Computed values

crystal, space group, system, functional, remark, result
Ba-Ir-Ga-Sn compound BaIr2GaSn, "P4/nmm, No. 129", -, PBEsol, -, bulk modulus 113 GPa
Y2OIBr, "C2/m, No. 12", -, MACE-MPA-0 (machine-learned potential), doubtful: it includes the strain energy of another functional's geometry, energy of mixing from Y2OBr2 and Y2OI2 in the C2/m structure 4.165 meV/atom
Ru-Pd-Ga compound RuPdGa2, "Fm-3m, No. 225", "gold on the ruthenium site (Au_Ru), 1/8 substitution", HSEsol, -, density of states within about 0.4 eV of the Fermi level 0.349 states/eV per atom
Y2CuAs2 (yttrium copper arsenide), "P63/mmc, No. 194", "(11-20) face, 6.1 Å thick layer", SOGGA, doubtful: it includes the strain energy of another functional's geometry, surface energy 1.50 J/m²
Fe-Pt-Al compound Fe2Pt3Al, "Cmmm, No. 65", "(010) face, 11.7 Å thick layer", PBEsol, -, density of states within about 0.2 eV of the Fermi level 0.675 states/eV per atom; spin polarisation near the Fermi level -51.40 %; largest spin moment on one atom 3.111 μB
SbSeCl, "P3m1, No. 156", "2D sheet, 3 layers thick", rVV10, doubtful, electron affinity 4.60 eV
Ru-Pd-Ga compound Ru5PdGa6, "Immm, No. 71", "(001) face, 19.1 Å thick layer", r2SCAN+rVV10+SOC, -, density of states within about 0.2 eV of the Fermi level 0.671 states/eV per atom
ordered Mg0.5Zn0.5O, "P3m1, No. 156", "neutral interstitial helium atom (He_i), 36-site supercell, all Δμ = 0 relative to the elemental phases", r2SCAN, -, formation energy 1.08 eV